In2ScY6 [C2/m, #12] | r²SCAN | modulus of rigidity 28.3 GPa | modulus of elasticity 71.4 GPa | Poisson's ratio 0.26 | ρ 5.07 g cm⁻³ | bulk modulus 50.2 GPa | universal anisotropic index 0.60
ScRhAu2 [P4/mmm] | r²SCAN | λ_dip (reflectance) 560 nm | R_min at the reflectivity dip 61 %
F7Li4Ti [Imm2, #44] | HSE | computed minimum direct band gap 3.34 eV
Ca5LaTe6 [C2/m, #12] | r2SCAN+rVV10 | N(E_F) with SOC 0.24 per eV per atom
FeNb2O6 [Pbcn] | r2SCAN+U shifted to the HSE06 gap | static refractive index n(0) 2.33 | high-frequency dielectric constant 5.41 | RI at 589 nm 2.46 | long-wavelength refractive-index anisotropy 0.119 | birefringence at 589 nm 0.181 | direct absorption onset at α = 1 μm⁻¹ 2.53 eV
NdS6Tm3 [P21/m, #11] | r2SCAN shifted to the HSE06 gap (remark: 4f levels left out) | computed optical absorption onset relative to E_g 0.69 eV | direct absorption onset at α = 10 μm⁻¹ 3.87 eV | α_dir(589 nm) 0.050 per μm | maximum theoretical PV efficiency for a 0.5-micrometer-thick absorber (direct absorption only) 10.0 %
Cu2CoF6 [Cc] | r2SCAN+U | B/G 2.55 | longitudinal elastic wave velocity (v_l) 4.37 km/s | v_t 2.22 km/s | average speed of sound 2.49 km/s | characteristic Debye temperature Θ 325 K | amorphous limit of the lattice thermal conductivity 0.95 W m-1 K-1
As4Ni2Pd2TiZr2 [Pm, #6] | r²SCAN | main component V_zz of the EFG tensor at Ti -1.33 ×10²¹ V/m² | η_Q(Ti) 0.47 | magnitude of the Ti quadrupole coupling constant 7.93 MHz | position of the highest-frequency peak in the titanium NQR spectrum 1.66 MHz
Ge4La2NiPd [Amm2, #38] | r²SCAN | mean Bader charge on lanthanum atoms 1.54 e | mean Bader charge on nickel atoms -0.44 e | mean Bader charge on palladium atoms -0.84 e | mean Bader charge on germanium atoms -0.45 e
Mn4TaTi [F-43m, #216] | r²SCAN | formation energy -0.1 eV atom⁻¹
Na3Dy2AcTe6 [C2/m] | r2SCAN+rVV10 | conduction-band effective mass along b 0.41 mₑ | effective electron mass at 4° to the a* axis 0.44 mₑ | electron effective mass in a direction tilted 4 degrees from the c axis 0.60 mₑ
As2BaBi [C2/m, #12] | r2SCAN+rVV10 | bare Drude plasma energy 1.50 eV | smallest eigenvalue of the unscreened plasma frequency tensor 0.88 eV | lowest-energy plasmon 12.21 eV | total solar absorptance of an opaque surface 56 % | T_vis of a 10 nm film 28 % | energy width ΔE of the hyperbolic window 0.00 eV
VCrPt3 [C2/c] | r²SCAN | magnetic moment 0.0 μ_B/atom
Ca2Rh2Sn3 [C2/m, #12] | r²SCAN | lightness (L*) 74 | a* value 0.00 | b* value 1 | CIELAB chroma 1
Sr2MnNbO6 [Pnma] | r2SCAN+U | magnetic moment 0.0 μ_B/atom
As2O8Ra3 [R-3m, #166] | r²SCAN | electron band mass 0.35 mₑ
RbTl2NpF8 [I-4m2] | r2SCAN+U | Np magnetic moment 1.83 Bohr magnetons
Mg5Pd3 [P-62m] | r²SCAN | number of electrons in occupied 4d states per Pd atom 9.6 | palladium 4d band centre (filled states only, Fermi level at zero) -3.24 eV
Ba4Ga5SnSr [P-6m2, #187] | r²SCAN | Ba 5d partial density of states at the Fermi level per eV per Ba atom 0.23 | Sr 4d partial density of states at the Fermi level per eV per Sr atom 0.27 | Ga 4s partial density of states at the Fermi level per eV per Ga atom 0.017 | Ga 4p partial density of states at the Fermi level per eV per Ga atom 0.29 | Sn 5s partial density of states at the Fermi level per eV per Sn atom 0.005 | Sn 5p partial density of states at the Fermi level per eV per Sn atom 0.38
Cl2Cs2F4Tc [C2/m, #12] | HSE | computed energy gap 3.9 eV
molybdenum monophosphide [I41md, #109] | r²SCAN | volume-normalised absorption cross-section of a small spherical particle in water over 400–700 nm 10 μm²/μm³ | volume-normalised absorption cross-section of a small spherical particle in water over 700–1350 nm 6.8 μm²/μm³
AlHf6Zn [P4/mmm, #123] | r²SCAN | bare Drude plasma energy 3.13 eV | lowest-energy plasmon 17.11 eV | plasmonic FOM (−Re ε/Im ε) at 633 nm 0.02 | total solar absorptance of an opaque surface 38 % | T_vis of a 10 nm film 18 % | energy width ΔE of the hyperbolic window 0.00 eV
Sr2RhIr [Amm2] | r²SCAN | lightness (L*) 71 | a* value 1 | b* value 1 | CIELAB chroma 1
Cu2O2STeY2 [P4mm, #99] | r²SCAN | electron band mass 0.48 mₑ